Task: estimate the HSE06 result for a vacancy on the fluorine sublattice in tetragonal La2SrS2F4 (I4/mmm, tetragonal).
Answer: transition level above valence band (+1/0) 2.70 eV and transition level below conduction band (+1/0) 0.04 eV

Q: What does r²SCAN with HSE06 band edges give for a tellurium-for-arsenic substitution in orthorhombic Cd2SiAs4 (Pnma, orthorhombic) (4c site (0.1, 0.25, 0.96), most favorable growth conditions for this defect) (remark: further charges may be stable)?
A: The formation energy with Fermi level in mid gap is 1.11 eV.

Q: What does r²SCAN with HSE06 band edges give for a hydrogen interstitial defect in orthorhombic MgSiAsP (I212121, orthorhombic) (at the chemical potential limit most favorable to the defect)?
A: The formation energy with Fermi level in mid gap is 1.38 eV.

Q: What does HSE06 give for the orthorhombic Ti2Al5NaO12 (100) surface (Pbam, orthorhombic) (outermost layer O, subsurface Ti, Al and 2 O, from the bulk band edges)?
A: The electron affinity is 4.79 eV.